optB86b-vdW run on Sn2Ge4Se2Te3S (space group Cm) (remark: doubtful: it includes the strain energy of another functional's geometry) finished: mixing energy relative to SnGe2SeTe2 and SnGe2SeS2 in the P3m1 structure = 16.31 meV/atom